| Formula | Symmetry | System | Functional | Result |
|---|---|---|---|---|
| CaRhNiSi2 | No. 119 | neutral silicon monovacancy (VSi), 25 atoms per supercell | HSE06 | density of states within about 0.4 eV of the Fermi level 0.401 states/eV per atom |
| (10-10)-oriented MgCd2Se3 surface | No. 164 | t_film = 3.4 Å | HSE06 | calculated smallest direct gap 1.725 eV |